Calculated properties

a-GaZnO (Ga:Zn = 1:1), Ga atom (neighbours O at 1.82, 1.82, 1.86 and 1.91 Å; nearest metal Zn at 3.08 Å; 4.43 Å from the defect) at an O vacancy (charge +1; the missing O was bonded to 2 Ga and 1 Zn; nearest metals Ga at 1.6 Å, Ga at 2.0 Å, Zn at 2.4 Å, Zn at 3.1 Å and Zn at 3.2 Å) by HSE06 on r2SCAN geometries (remark: not checked against measurements; a learned potential made the glass; this method's Ga and In couplings were 30 to 70% too small in two measured radicals; the isotropic part lacks core polarization; this form is never the stable one in HSE06) -> Fermi contact term of the ⁶⁹Ga nucleus 34.3 MHz, principal hyperfine parameter Aii(⁶⁹Ga), smallest by absolute value 31.9 MHz, intermediate-magnitude principal component of the gallium-69 hyperfine interaction 32.3 MHz, largest-magnitude ⁶⁹Ga A-tensor principal component 38.6 MHz